DFT results

Q: What does mBJ give for Si2GeO6 (#5)?
A: The calculated E_gap is 7.26 eV.

Task: estimate the PBE+D2 result for a (001) film of MgFe2O3 (about 13 Å thick, with Mn for the outermost Fe).
Answer: calculated E_gap 0.00 eV